When the (110) surface of NiPt4 [I4/m] (ending in Pt over Pt and Pt) is calculated with r2SCAN, the work function is 5.2 eV.